Simulation summary

At the harmonic transition-state theory on rev-vdW-DF2 level, C$_2$H$_4$* → 2 CH$_2$* on Ir(100) (remark: this method missed its lab check on barriers) shows a 200 °C forward rate constant, log10(k/s⁻¹) of 1.7, a 300 °C forward rate constant, log10(k/s⁻¹) of 3.7, a 400 °C forward rate constant, log10(k/s⁻¹) of 5.1, a log10 of the reverse reaction rate per site in s⁻¹ at unit coverages and 300 °C of 3.1 and a log10 of the reaction probability per gas-surface collision at 300 °C of 0.0.
At the harmonic transition-state theory on optB88-vdW//rev-vdW-DF2 level, the surface reaction HCHO* → CH$_2$* + O* over Ru(0001) at a Me-amd coverage of 3.1 per nm² (1.59 nm² cell, Me-amd: N,N'-dimethylacetamidinate) (remark: the same calculation in rev-vdW-DF2 missed its lab check on clean surfaces' barriers) shows a 200 °C forward rate constant, log10(k/s⁻¹) of 4.4, a 300 °C forward rate constant, log10(k/s⁻¹) of 5.9, a 400 °C forward rate constant, log10(k/s⁻¹) of 7.0 and a log10 of the reverse reaction rate per site in s⁻¹ at unit coverages and 300 °C of -4.1.
At the harmonic transition-state theory on rev-vdW-DF2 level, the surface reaction CH$_3$OH(ads) + Cl(ads) → CH$_3$O(ads) + HCl(ads) on Rh(100) (remark: this method missed its lab check on barriers; freeing the products takes more than this barrier; the path's real top is probably higher; only an estimate, as no saddle converged; a reactant or product has no intact minimum) shows a log10 of the site-normalized forward rate constant in s⁻¹ at unit coverages, 200 °C of 0.2, a log10 of the site-normalized forward rate constant in s⁻¹ at unit coverages, 300 °C of 2.6 and a log10 of the site-normalized forward rate constant in s⁻¹ at unit coverages, 400 °C of 4.3.
According to harmonic transition-state theory on r²SCAN+rVV10//rev-vdW-DF2, the reaction MoO2(acac)2* → MoO(acac)2* + O* on Mo(321) (acac: acetylacetonate) (remark: the same calculation in rev-vdW-DF2 missed its lab check on barriers; the barrier may be far too high, as the path may not begin at the reactant's lowest pose) has a 200 °C forward rate constant, log10(k/s⁻¹) of 5.4, a 300 °C forward rate constant, log10(k/s⁻¹) of 6.9, a 400 °C forward rate constant, log10(k/s⁻¹) of 7.9 and a log10 of the reverse reaction rate per site in s⁻¹ at unit coverages and 300 °C of -6.5.